First-principles data

## (10-10) Sc2Au4ZnGa surface (R-3m), 4.0 Å film
r²SCAN results
theoretical band gap: 0.00 eV